LDA predicts that Pb5 Se6 Zn1 (C2/m) has an effective mass of electrons of 0.21 m_0.

r²SCAN gives Al1 Ga1 N6 Y4 (C2/m) an effective mass of electrons of 0.35 m_0.

HSE predicts that Ga2BAlN3Sb (Pm) (on the lattice of Ga2BAlN3As) has a density of electronic states g(E) within roughly 0.2 eV on either side of the Fermi level of 0.024 states/eV per atom.

HISS predicts that Br2 Pt1 S1 (P2_1/m) (under biaxial strain of -2% in the (100) plane) has a calculated energy band gap of 2.56 eV.

GGA-PBEsol predicts that Ge1 Rh3 Y2 (R-3m) has a ΔE_f of -0.90 eV atom⁻¹.

GGA-PBEsol predicts that c-BN has an average κ_L at room temperature of 858.3 W/(m K) and a lattice thermal conductivity (κ_xx + κ_yy + κ_zz)/3 at room temperature with one isotope per element of 1798 W/(m K). Experimentally, it has a thermal conductivity of 740 W/(m K) (cubic, 296 K).

r²SCAN gives Au1 B4 Ba2 Ir2 Rh1 (C222) a ΔE_f of -0.38 eV atom⁻¹.

HSE gives C4 Hf1 Nb3 (Cmmm) a V/N of 11.3 Å^3/atom.

LDA predicts that O3 Sr2 Zn1 (Immm) has an effective mass of electrons of 0.32 m_0.

HSE gives Mg3 N4 Sn1 Sr1 (Cm) a calculated energy band gap of 2.04 eV.

GGA-PBEsol gives Al1 Bi1 F6 (R-3) (under 12 GPa pressure) a V/N of 11.3 Å^3/atom.

WC gives ZrVN2 (Pmma) (on the lattice of ZrTiN2) a net magnetic moment μ of 0.17 μ_B/atom.